First-principles data

KSnAs (#186); r²SCAN+rVV10; mean Bader charge (K) 0.75 e; mean Bader charge (Sn) 0.25 e; mean Bader charge (As) -1.00 e
C₈H₁₀N₂O₃ (#9); r²SCAN+rVV10; mean Bader charge (C) 0.51 e; mean Bader charge (H) 0.12 e; mean Bader charge (O) -1.19 e; mean Bader charge (N) -0.83 e
Sc₆ZrIn (#123); DFT-r2SCAN; mean Bader charge (Sc) 0.79 e; mean Bader charge (Zr) -2.44 e; mean Bader charge (In) -2.31 e
SnICl (Pnma); r²SCAN+rVV10; mean Bader charge (Sn) 1.17 e; mean Bader charge (I) -0.48 e; mean Bader charge (Cl) -0.69 e
C₈H₅Br₂NO₄ (#14); r²SCAN+rVV10; mean Bader charge (C) 0.31 e; mean Bader charge (H) 0.09 e; mean Bader charge (O) -0.82 e; mean Bader charge (N) 0.36 e; mean Bader charge (Br) 0.01 e
C₁₂H₁₅N₅O₃ (#2); r²SCAN+rVV10; mean Bader charge (C) 0.67 e; mean Bader charge (H) 0.13 e; mean Bader charge (O) -1.24 e; mean Bader charge (N) -1.26 e
Na₂NpS₃ (#12); DFT-r2SCAN; mean Bader charge (Na) 0.87 e; mean Bader charge (Np) 2.06 e; mean Bader charge (S) -1.26 e
Ra₄AsI₅ (#71); r²SCAN+rVV10; mean Bader charge (Ra) 1.47 e; mean Bader charge (As) -1.94 e; mean Bader charge (I) -0.79 e
LiNb3O8 (P21/c); DFT-r2SCAN; mean Bader charge (Li) 0.92 e; mean Bader charge (Nb) 2.88 e; mean Bader charge (O) -1.19 e
KIn₃O₂F₆ (#164); DFT-r2SCAN; mean Bader charge (K) 0.92 e; mean Bader charge (In) 2.07 e; mean Bader charge (O) -1.22 e; mean Bader charge (F) -0.78 e
Nb₉Pt₄Ga (#140); DFT-r2SCAN; mean Bader charge (Nb) 0.76 e; mean Bader charge (Pt) -1.46 e; mean Bader charge (Ga) -1.01 e
Sc₂Pd₅Ag (#55); DFT-r2SCAN; mean Bader charge (Sc) 1.65 e; mean Bader charge (Pd) -0.61 e; mean Bader charge (Ag) -0.26 e
CaAgAl₆ (#123); DFT-r2SCAN; mean Bader charge (Ca) 1.37 e; mean Bader charge (Ag) -2.73 e; mean Bader charge (Al) 0.31 e
C₁₁H₁₅N₃O₆S (#4); r²SCAN+rVV10; mean Bader charge (C) 0.56 e; mean Bader charge (H) 0.17 e; mean Bader charge (O) -1.25 e; mean Bader charge (N) -1.24 e; mean Bader charge (S) 2.59 e
ZnMn4F10 (R-3m); r²SCAN+U; mean Bader charge (Zn) 1.54 e; mean Bader charge (Mn) 1.68 e; mean Bader charge (F) -0.82 e
ScPd6Sn (P4/mmm); DFT-r2SCAN; mean Bader charge (Sc) 1.67 e; mean Bader charge (Pd) -0.43 e; mean Bader charge (Sn) 0.88 e
Pd₃Cu₂Au₆ (#2); DFT-r2SCAN; mean Bader charge (Pd) 0.00 e; mean Bader charge (Cu) 0.38 e; mean Bader charge (Au) -0.13 e
Sc₈Mg (#69); DFT-r2SCAN; mean Bader charge (Mg) -0.81 e
Sr3Pt2Ge4 (C2/m); DFT-r2SCAN; mean Bader charge (Sr) 1.43 e; mean Bader charge (Pt) -1.32 e; mean Bader charge (Ge) -0.41 e
CaIn₄Sn (#63); DFT-r2SCAN; mean Bader charge (Ca) 1.33 e; mean Bader charge (In) -0.23 e; mean Bader charge (Sn) -0.40 e
AuIn (#194); DFT-r2SCAN; mean Bader charge (Au) -0.74 e; mean Bader charge (In) 0.74 e
C₁₅H₁₇NO₅S₂ (#4); r²SCAN+rVV10; mean Bader charge (C) 0.25 e; mean Bader charge (H) 0.14 e; mean Bader charge (O) -1.24 e; mean Bader charge (N) -1.31 e; mean Bader charge (S) 0.65 e
Zr₂IrP (#11); DFT-r2SCAN; mean Bader charge (Zr) 1.69 e; mean Bader charge (Ir) -1.98 e; mean Bader charge (P) -1.40 e
La₄AgIn₃ (#123); DFT-r2SCAN; mean Bader charge (La) 1.19 e; mean Bader charge (Ag) -1.19 e; mean Bader charge (In) -1.20 e
BaSrAuAs (F-43m); r²SCAN+rVV10; mean Bader charge (Ba) 1.27 e; mean Bader charge (Sr) 1.42 e; mean Bader charge (Au) -1.04 e; mean Bader charge (As) -1.65 e
C14H10Cl4FeO2S7 (P-1); r²SCAN+rVV10; mean Bader charge (Fe) 1.53 e; mean Bader charge (H) 0.07 e; mean Bader charge (C) -0.01 e; mean Bader charge (O) -1.12 e; mean Bader charge (S) 0.36 e; mean Bader charge (Cl) -0.60 e
Rb₃H₂(BH₄) (#36); DFT-r2SCAN; mean Bader charge (Rb) 0.81 e; mean Bader charge (B) 1.78 e; mean Bader charge (H) -0.70 e
Rb₂NpF₈ (#139); r²SCAN+U; mean Bader charge (Rb) 0.94 e; mean Bader charge (Np) 3.21 e; mean Bader charge (F) -0.64 e
Sc₂ZrO (#65); DFT-r2SCAN; mean Bader charge (Sc) 0.94 e; mean Bader charge (Zr) -0.39 e; mean Bader charge (O) -1.48 e
Zr₂Pt₂Zn₁₅ (#166); DFT-r2SCAN; mean Bader charge (Zr) 1.54 e; mean Bader charge (Pt) -1.10 e; mean Bader charge (Zn) -0.06 e
CaTa₄Se₈ (#166); DFT-r2SCAN; mean Bader charge (Ca) 1.51 e; mean Bader charge (Ta) 1.65 e; mean Bader charge (Se) -1.01 e
C7H3NO5W (P21/c); r²SCAN+rVV10; mean Bader charge (W) 1.70 e; mean Bader charge (C) 0.77 e; mean Bader charge (O) -1.20 e; mean Bader charge (N) -1.42 e; mean Bader charge (H) 0.11 e